DFT results

HSE06 on r2SCAN geometries predicts that an In atom (neighbours O at 1.98, 2.03, 2.09 and 2.21 Å; nearest metal Zn at 2.91 Å; 2.33 Å from the defect) at an O vacancy (charge +1; the missing O was bonded to 2 In and 1 Ga; nearest metals Ga at 1.7 Å, In at 2.0 Å, In at 2.3 Å, Ga at 3.3 Å and Zn at 3.8 Å) in a-InGaZnO4 at a low density of 4.75 g/cm³ (remark: not checked against measurements; a learned potential made the glass; this method's Ga and In couplings were 30 to 70% too small in two measured radicals; the isotropic part lacks core polarization; this form is never the stable one in HSE06) has an isotropic part of the ¹¹⁵In hyperfine tensor of 88.0 MHz, a ¹¹⁵In hyperfine coupling tensor principal component (smallest in magnitude) of 79.0 MHz, a middle eigenvalue of the In-115 hyperfine matrix (ordered by magnitude) of 83.0 MHz and a ¹¹⁵In hyperfine interaction along the principal axis of strongest coupling of 102 MHz.